DFT results

tetragonal La5PdGa4 (P4/mmm) / DFT (r2SCAN) / hyperbolic spectral bandwidth Δ(ħω): 0.00 eV / average interband ε₂ between 800 and 2500 nm: 47
cubic TiFe4Al (F-43m) / DFT (r2SCAN) / imaginary part of the interband dielectric function at 3 eV: 16 / imaginary part of the interband dielectric function at 5 eV: 8.6
LiPtH2F8 (P-1) / r2SCAN+rVV10 shifted to the HSE06 gap / real part of the refractive index at 589 nm with the electric field 8° off the b axis: 0.05 / refractive index at 589 nm for light polarized at 11° to a: 1.39 / refractive index (589 nm, nearly ⊥ ab plane): 1.65
monoclinic MnSiS4 (C2/m) / r2SCAN+rVV10 / energy above the convex hull: 40 meV atom⁻¹ / atomisation energy per atom: 4.17 eV atom⁻¹ / density ρ: 3.19 g/cm3